First-principles data

Q: What does DFT-r2SCAN give for Si at the Σ11 (332)[1-10] STGB in bcc W (W substitutional site, 0.6 Å off the boundary plane, 1 solute/0.94 nm²) (remark: this method missed its lab check)?
A: The segregation energy relative to a substitutional site in bulk W (negative = favorable segregation) is -1.36 eV.